compound  symmetry  method  shear modulus [GPa]  Young's modulus [GPa]  Poisson ratio  density [g/cm³]  hydrostatic bulk modulus [GPa]  universal anisotropy index
ErNiAl  P-62m  r²SCAN  37.4  100  0.34  8.02  105  2.1